{"compound": "Sn2Ga3Ni5", "space_group": "Cmcm, orthorhombic", "system": "r2SCAN structure, axes a < c < b", "method": "r2SCAN + Boltzmann transport with a constant mean free path", "remark": "this method missed its lab check; so anisotropic that a polycrystal's value can lie far from the mean", "normal Hall coefficient at 295 K (low field along a, negative for n-type conduction) [×10⁻¹⁰ m³/C]": 3.35, "low-field ordinary Hall constant at 295 K for a field applied along the b direction (positive if hole-like) [×10⁻¹⁰ m³/C]": 0.053, "normal Hall coefficient at 295 K in a weak magnetic field parallel to c (negative for n-type conduction) [×10⁻¹⁰ m³/C]": 0.345, "orientationally averaged weak-field ordinary Hall coefficient at 295 K [×10⁻¹⁰ m³/C]": 1.25}
{"compound": "amorphous Si3N4", "system": "reaction Si-N + HCl → Si-Cl + H-N of one molecule with one Si-N bond, at one 1.8 Å bond picked as typical, with the attacked Si bonded to 4 N, and the leaving N to 3 Si at angles of 100° and 135° to the bond", "method": "PBE0-D3(BJ) on r2SCAN+rVV10 geometries", "remark": "a learned potential made the glass; the molecule splits at another bond first", "calculated band gap Eg of the simulation cell (Γ point, product) [eV]": 5.34}
{"compound": "methylated amorphous SiO2 as a model for SiOCH, with 2.8 Si–CH3 nm⁻² and 1.4 OH nm⁻²", "system": "bis(2,4-dimethylpentadienyl)ruthenium adsorbed on a full inhibitor layer of acetic acid (bound by AcOH + OH* → C2H3O2* + H2O; 0.7 per nm²), 1.45 nm² cell", "method": "ωB97M-V//r2SCAN+rVV10", "remark": "not checked against measurements; one patch of a glass that a learned potential made; the slab may have a lower form", "adsorption energy of the intact molecule, negative when bound [eV]": -0.71}
{"compound": "the reaction ring-C5* → CCCCC* on Ru(10-15)", "system": "ring-C5: a ring of bare carbon atoms", "method": "optB88-vdW//rev-vdW-DF2", "remark": "not checked against measurements", "reaction energy with each species adsorbed separately [eV]": -1.80}
{"compound": "SiC", "space_group": "P63mc, hexagonal", "system": "knocked-on silicon atom, 4H polytype, on one of the polytype's inequivalent sites, bonded to 4 C, 192-atom cell at 0 K, kicked along [0 1 -1 0.21], 68° from pointing at a bonded neighbour, on a line that passes 1.7 Å from the Si atom 2.6 Å ahead, one trajectory after a recoil of 24.8 eV", "method": "r2SCAN molecular dynamics", "time of maximum E_pot [fs]": 48.3, "displacement of the primary knock-on atom from its lattice site at maximum potential energy [Å]": 3.02, "shortest C-C interatomic distance in the supercell during the trajectory [Å]": 2.64, "d_min(C–Si) reached in the cell [Å]": 1.62, "shortest Si-Si interatomic distance in the supercell during the trajectory [Å]": 1.96}
{"compound": "gas-phase DEA pathway of GaBr3(C2H4) with GaBr3⁻ as the ionic fragment and C2H4 as the neutral fragment", "method": "ωB97M-V//ωB97X-D3(BJ)", "remark": "not checked against measurements", "thermodynamic threshold energy at 0 K [eV]": -1.63}
{"compound": "bare Co(0001) surface", "system": "reaction Ru(tmm)(CO)3 → C7H5O3Ru* + H* (by C-H scission; Ru(tmm)(CO)3 = tricarbonyl(trimethylenemethane)ruthenium) at a full inhibitor layer of acetic acid (bound by AcOH → C2H3O2* + ½ H2; 6.8 per nm²), less one molecule per cell,, 1.47 nm² cell, gas at 10 Pa", "method": "transition-state theory on r2SCAN+rVV10", "remark": "not checked against measurements; an unconfirmed saddle; the inhibitors move aside, over an unknown barrier; the top may be a constrained point on the way into the layer; with estimated vibrations", "Arrhenius activation energy of the surface reaction starting from the adsorbed state at 250 °C [eV]": 1.09, "log10 of the attempt frequency for reaction from the adsorbed state in s⁻¹ at 250 °C": 12.2, "log10[k(250 °C)/s⁻¹] for the adsorbed precursor state reacting": 1.7, "common logarithm of the rate coefficient for the reverse process (per second) at 250 °C": 9.0, "log10 γ (γ = reaction probability per collision) at 250 °C": -12.1}
{"compound": "the reaction MoCp(CO)* → Mo(CO)* + (Cp)* on Mo(110)", "method": "harmonic transition-state theory on optB88-vdW//rev-vdW-DF2", "remark": "the same calculation in rev-vdW-DF2 missed its lab check on barriers", "lg(k_rev/s⁻¹) at 300 °C, site-normalised, unit coverages": 6.7}